Computed values

Calculations on RbTe (Pbam, no. 55) (ε_[100] = +2.4%, uniaxial) with GGA-PBEsol yield a harmonic mean of the directional hole effective masses of 0.560 m_0, an energy difference ΔE with respect to the unstrained lattice of 1.133 meV/atom and a σ_uniaxial (tensile > 0) of 0.404 GPa.
Calculations on C6H4ClNO2 (P-1, no. 2) (1.5 GPa) with r2SCAN+D3(BJ)-ATM yield a harmonic mean of the directional hole effective masses of 3.892 m_0.
Calculations on C54H58Sn2 (P-1) with r2SCAN+D3(BJ) (remark: doubtful) yield a harmonic mean of the directional hole effective masses of 1.842 m_0.
With HSE06+D3, we obtain for CHN5O3 (Cc) (remark: doubtful) a harmonic mean of the directional hole effective masses of 4.854 m_0.